Calculated properties

compound & case & functional & net restoring force F acting on the recoiling SiCl at 9.31 fs [eV/Å] & net restoring force F acting on the recoiling SiCl at 19.17 fs [eV/Å] & net restoring force F acting on the recoiling SiCl at 31.51 fs [eV/Å] & net restoring force F acting on the recoiling SiCl at 43.43 fs [eV/Å] & net restoring force F acting on the recoiling SiCl at 61 fs [eV/Å] & net restoring force F acting on the recoiling SiCl at 83 fs [eV/Å] \\
\hline
HCl-modified H-Si(110) (originally one H on each top Si, 0.8 HCl/nm² added) & recoil ejection of SiCl from the surface, single 10.49 eV recoil event, entire SiCl fragment knocked perpendicularly away from the surface, initially held by 3 Si–Si bonds with its Si atom 2.59 Å lower than the highest atom, lateral cell area 1.25 nm², 0 K & r²SCAN molecular dynamics & 3.02 & 3.96 & 4.05 & 3.80 & 2.39 & 2.18 \\